ωB97M-V//ωB97X-D3(BJ) run on the gas-phase ion-pair formation e⁻ + CHFClI → CHClI⁺ + F⁻ + e⁻ (remark: not checked against measurements) finished: 0 K thermochemical threshold energy = 9.22 eV
ωB97M-V//ωB97X-D3(BJ) run on gas-phase reaction e + Ni(CO)3(PH3) → CO⁺ + Ni(CO)2(PH3) + 2e (remark: not checked against measurements) finished: 0 K thermochemical threshold energy = 15.27 eV
ωB97M-V//ωB97X-D3(BJ) run on gas-phase dissociative ionization e⁻ + AlH(OtBu) → Al(OtBu)⁺ + H + 2 e⁻ (remark: not checked against measurements) finished: 0 K thermochemical threshold energy = 9.88 eV
CCSD(T)//ωB97X-D3(BJ) run on gas-phase dissociative electron attachment e⁻ + GeMe3F → GeMe2F + CH3⁻ (remark: not checked against measurements) finished: 0 K thermochemical threshold energy = 3.48 eV
ωB97M-V//ωB97X-D3(BJ) run on process V(O)H3(g) + e⁻ → V(O)H2(g) + H⁺(g) + 2e⁻ (remark: not checked against measurements; unsure, as CCSD(T) disagrees) finished: 0 K thermochemical threshold energy = 15.48 eV
r2SCAN-D4//ωB97X-D3(BJ) run on gas-phase dissociative ionization e⁻ + AlH3(PMe3) → AlH2(PMe3) + H⁺ + 2 e⁻ (remark: not checked against measurements) finished: 0 K thermochemical threshold energy = 17.01 eV
r2SCAN-D4//ωB97X-D3(BJ) run on gas-phase dissociative electron attachment e⁻ + TaCl4(NEtMe) → TaCl3(NEtMe)⁻ + Cl (remark: not checked against measurements; a ground state's spin is unsure) finished: 0 K thermochemical threshold energy = 2.90 eV
r2SCAN-D4//ωB97X-D3(BJ) run on the gas-phase ion-pair formation e⁻ + SiMe3(OH) → SiMe2(OH)⁺ + CH3⁻ + e⁻ (remark: not checked against measurements) finished: 0 K thermochemical threshold energy = 10.05 eV
ωB97M-V//ωB97X-D3(BJ) run on electron-induced dipolar dissociation of gaseous MoSCl4 into Cl⁻ and MoSCl3⁺ (remark: not checked against measurements) finished: 0 K thermochemical threshold energy = 6.76 eV
ωB97M-V//ωB97X-D3(BJ) run on dissociative electron attachment to gas-phase SiFClBrI yielding F⁻ and SiClBrI (remark: not checked against measurements) finished: 0 K thermochemical threshold energy = 3.07 eV
PBE0-D3(BJ)//ωB97X-D3(BJ) run on gas-phase reaction e + Au(OH) → Au⁺ + OH + 2e (remark: not checked against measurements) finished: 0 K thermochemical threshold energy = 11.52 eV
PBE0-D3(BJ)//ωB97X-D3(BJ) run on electron-induced dipolar dissociation of gaseous AlCl2Br into Cl⁻ and AlClBr⁺ (remark: not checked against measurements) finished: 0 K thermochemical threshold energy = 9.05 eV
r2SCAN-D4//ωB97X-D3(BJ) run on the gas-phase dissociative ionization e⁻ + Mo(OMe) → Mo⁺ + OCH3 + 2 e⁻ (remark: not checked against measurements) finished: 0 K thermochemical threshold energy = 10.40 eV
PBE0-D3(BJ)//ωB97X-D3(BJ) run on Cl-loss channel forming NiCl(NH3)⁻ in DEA to gaseous NiCl2(NH3) (remark: not checked against measurements; a ground state's spin is unsure) finished: 0 K thermochemical threshold energy = 2.94 eV
ωB97M-V//ωB97X-D3(BJ) run on IrH(CO)2⁻ formation from gaseous IrH(CO)3 by electron-induced dipolar dissociation with loss of CO⁺ (remark: not checked against measurements; unsure, as CCSD(T) disagrees) finished: 0 K thermochemical threshold energy = 14.57 eV
B2GP-PLYP-D3(BJ)//ωB97X-D3(BJ) run on gas-phase dissociative ionization e⁻ + Si(vinyl)2 → Si(vinyl) + C2H3⁺ + 2 e⁻ (remark: not checked against measurements) finished: 0 K thermochemical threshold energy = 12.24 eV